DFT results

Compound & Case & Method & Remark & Result \\
\hline
gas-phase reaction Ir(C5Me5)(chd) + H2 → IrH(chd) + C5Me5H & chd: 1,3-cyclohexadiene & transition-state theory on ωB97M(2)//PBE0-D3(BJ) & not checked against measurements; the saddle lies below the separated products; oxidative addition wasn't searched & log10(k′/s⁻¹), with k′ the pseudo-first-order rate constant at 100 Pa co-reactant and 200 °C -21.0; log10(k′/s⁻¹), with k′ the pseudo-first-order rate constant at 100 Pa co-reactant and 300 °C -15.4; log10(k′/s⁻¹), with k′ the pseudo-first-order rate constant at 100 Pa co-reactant and 400 °C -11.5 \\
amorphous In-Ga-Zn oxide (In:Ga:Zn = 3:1:2) & Zn atom (bonded to 4 O at 1.94 to 2.06 Å), defect-free, quenched sample 7 & LAK on r2SCAN geometries & such values missed their lab check; a learned potential made the glass & ⁶⁷Zn quadrupole coupling C_Q (eQV_zz/h) 14.7 MHz \\